The reaction [C4H12NSi]* + Ru(tmm)(CO)3 → [C4H12NSi]Ru(tmm)(CO)2* + CO (Ru(tmm)(CO)3 = tricarbonyl(trimethylenemethane)ruthenium) at a full inhibitor layer of bis(dimethylamino)dimethylsilane (bound by SiMe2(NMe2)2 + H* → SiC4H12N* + C2H7N; 0.7 per nm²) on methylated amorphous SiO2 (a model of SiOCH), with 2.8 Si-CH3 and 1.4 OH per nm² (1.45 nm² cell) was studied in r2SCAN+rVV10 (remark: an unconfirmed saddle; one patch of a glass that a learned potential made; the slab may have a lower form), where its reacting Ru···N separation at the transition state equals 2.89 Å and its reacting Ru···C separation at the transition state equals 2.70 Å.
Within r2SCAN+rVV10, the reaction [C4H12NSi]* + Ru(tmm)(CO)3 → [C4H12NSi]Ru(tmm)(CO)2* + CO (Ru(tmm)(CO)3 = tricarbonyl(trimethylenemethane)ruthenium) at a full inhibitor layer of bis(dimethylamino)dimethylsilane (bound by SiMe2(NMe2)2 + H* → SiC4H12N* + C2H7N; 1.9 per nm²) on model Ru native oxide: disordered RuO2 overlayer on Ru(0001), 3.8 OH per nm² (1.57 nm² cell) (remark: an unconfirmed saddle; one patch of a glass that a learned potential made) is found to have a reacting Ru···N separation at the transition state of 3.11 Å and a reacting Ru···C separation at the transition state of 2.93 Å.
The reaction Ru(chd)(CO)3 → Ru(chd)(CO)2* + CO (Ru(chd)(CO)3 = tricarbonyl(1,3-cyclohexadiene)ruthenium) at a full inhibitor layer of butanal (bound by butanal → C4H8O*; 0.9 per nm²) on amorphous Si3N4 with 4.3×10¹⁴ cm⁻² NH2 and 4.3×10¹⁴ cm⁻² NH (1.16 nm² cell) was studied in r2SCAN+rVV10 (remark: an unconfirmed saddle; one patch of a glass that a learned potential made; the slab has a lower form), where its reacting Ru···N separation at the transition state equals 2.89 Å and its reacting Ru···C separation at the transition state equals 2.45 Å.
Within r2SCAN+rVV10, the reaction [C6H6N]* + Ru(tmm)(CO)3 → [C6H6N]Ru(tmm)(CO)2* + CO (Ru(tmm)(CO)3 = tricarbonyl(trimethylenemethane)ruthenium) at a full inhibitor layer of aniline (bound by aniline + OH* → C6H6N* + H2O; 4.5 per nm²), less one molecule per cell, on a-Al2O3 slab with 7.2 surface OH per nm² (1.11 nm² cell) (remark: an unconfirmed saddle; one patch of a glass that a learned potential made; the slab has a lower form) is found to have a reacting Ru···N separation at the transition state of 3.77 Å and a reacting Ru···C separation at the transition state of 2.78 Å.
Within r2SCAN+rVV10, the reaction [C6H6N]* + Ru(tmm)(CO)3 → [C6H6N]Ru(tmm)(CO)2* + CO (Ru(tmm)(CO)3 = tricarbonyl(trimethylenemethane)ruthenium) at a full inhibitor layer of aniline (bound by aniline + OH* → C6H6N* + H2O; 2.3 per nm²) on hydroxylated m-ZrO2(-111) with 4.5 bridging OH/nm² (1.33 nm² cell) (remark: an unconfirmed saddle) is found to have a reacting Ru···N separation at the transition state of 3.09 Å and a reacting Ru···C separation at the transition state of 2.82 Å.